ordered Ga0.4Al0.6N in C2/m / PET-OMat-S (machine-learned potential) (remark: without LO-TO splitting) / highest phonon wavenumber at q = 0 (without LO–TO splitting) 646 cm⁻¹
BaPtZn in P-6m2 / PBEsol (remark: without LO-TO splitting) / highest phonon wavenumber at q = 0 (without LO–TO splitting) 184 cm⁻¹
Hf3RhS6 in R-3 / MACE-MPA-0 (machine-learned potential) (remark: without LO-TO splitting) / highest phonon wavenumber at q = 0 (without LO–TO splitting) 321 cm⁻¹
Mg6In2N in Fm-3m / PBEsol (remark: without LO-TO splitting) / highest phonon wavenumber at q = 0 (without LO–TO splitting) 428 cm⁻¹
TiAl12 in Im-3 / PET-OMat-S (machine-learned potential) (remark: without LO-TO splitting) / highest phonon wavenumber at q = 0 (without LO–TO splitting) 316 cm⁻¹
BaAu2InSn in I-4m2 / PBEsol (remark: without LO-TO splitting) / highest phonon wavenumber at q = 0 (without LO–TO splitting) 142 cm⁻¹
ordered In0.6Al0.4P0.6Sb0.4 in Cm / PBEsol (remark: without LO-TO splitting) / highest phonon wavenumber at q = 0 (without LO–TO splitting) 414 cm⁻¹
Ag5Zn2Ga4 in C2/m / SevenNet-l3i5 (machine-learned potential) (remark: without LO-TO splitting) / highest phonon wavenumber at q = 0 (without LO–TO splitting) 178 cm⁻¹
Mo2SeTe3 in P2/m / rVV10 (remark: without LO-TO splitting) / highest phonon wavenumber at q = 0 (without LO–TO splitting) 288 cm⁻¹
Y2NiGe in P2_1/m / PET-OMat-S (machine-learned potential) (remark: without LO-TO splitting) / highest phonon wavenumber at q = 0 (without LO–TO splitting) 185 cm⁻¹
Au2ZnGa2 in P-3m1 / PET-OMat-S (machine-learned potential) (remark: without LO-TO splitting) / highest phonon wavenumber at q = 0 (without LO–TO splitting) 176 cm⁻¹
YAgSSe in P2_1 / PET-MAD-S 1.6 (machine-learned potential) (remark: without LO-TO splitting) / highest phonon wavenumber at q = 0 (without LO–TO splitting) 288 cm⁻¹